According to LDA, La$_3$Cu$_3$Sb$_4$ [I-43d] has a computed direct gap E$_g$,dir of 0.282 eV.

At the r2SCAN+D4 level, LaAlP2O6 [R-3m] (at 10 GPa) shows an average volume per atom of 11 Å3/atom.

According to PBEsol, Co$_3$Ni$_5$B$_8$ [Cm] has an average volume per atom of 8 Å3/atom.

At the SevenNet-0 (machine-learned potential) level, LaMgBi$_2$ [I4/mmm] shows an average volume per atom of 30 Å3/atom.